DFT results

Compound & System & Method & Remark & Result \\
\hline
monoclinic HfO$_2$ & Ca incorporated on the Hf sublattice paired with a Cu interstitial defect, charge +2, spin 1/2, about C1 symmetry, nucleus: O with 3 Hf at 2.02 to 2.11 Å, 4.91 Å from the atom with the most spin & r²SCAN on HSE06 geometries & - & ¹⁷O quadrupole coupling constant 0.68 MHz; Voronoi spin population of the atom 0.031 electrons \\
Ta-substituted InGaZnO$_4$ (R3m, 11.1% of the Zn sublattice, 1.4×10²¹ cm⁻³) & crystal with Ga and Zn in separate layers, periodic array of neutral dopants, at the undoped r2SCAN lattice, lowest competing form, site symmetry 1 & DFT (r2SCAN) & not checked against measurements & energy relative to the preferred form with site symmetry m -0.02 eV; interatomic distance from Ta averaged over its first nearest neighbors (1NN) 2.009 Å; shortest Ta nearest-neighbor distance 1.915 Å; maximum nearest-neighbour distance of Ta 2.239 Å; magnitude of the Ta off-centring from the lattice site 0.13 Å; mag. moment/dopant 0.98 μ_B \\
MgO & Os incorporated on the Mg sublattice, total magnetic moment 1 μB for q = +1 and 0 μB for q = 0 & HISS & such values missed their lab check & FWHM at 0 K of the luminescence from electron capture by a centre of charge +1 0.76 eV \\
SiO$_2$(101) (α-cristobalite, 4.9 single silanols/nm²) & band of the bend of OH bonded to Si (mixed with the Si-O stretch of OH bonded to Si; 2 modes per cell) at the reacting site after the step O-H* + SiH3(NiPr2) → O-SiH3* + HNiPr2, simulation cell of 1.6 nm² & DFT (PBEsol) & not checked against measurements; another conformer than in r2SCAN+rVV10; the product may have lower forms; rough, from few k-points & IR intensity per cell summed over both in-plane directions 230 km/mol \\